compound & symmetry & theory & result \\
\hline
AlScMgO$_{4}$ & Imma, no. 74 & DFT (r2SCAN) & electric field gradient (EFG) V$_{zz}$ at magnesium nuclei 0.73 ×10²¹ V/m²; EFG asymmetry (Mg) 0.24; absolute value of the nuclear quadrupole coupling constant of magnesium 3.51 MHz; maximum magnesium nuclear quadrupole resonance (NQR) frequency 1.04 MHz; electric field gradient (EFG) V$_{zz}$ at scandium nuclei 1.71 ×10²¹ V/m²; EFG asymmetry (Sc) 0.81 \\
Sn$_{3}$Au$_{11}$Pd$_{10}$ & P4mm, no. 99 & DFT (r2SCAN) & orbital-resolved DOS at E$_{F}$ for Pd 4d (eV⁻¹ per Pd atom) 0.18; orbital-resolved DOS at E$_{F}$ for Au 5d (eV⁻¹ per Au atom) 0.065; orbital-resolved DOS at E$_{F}$ for Sn 5s (eV⁻¹ per Sn atom) 0.066; orbital-resolved DOS at E$_{F}$ for Sn 5p (eV⁻¹ per Sn atom) 0.22 \\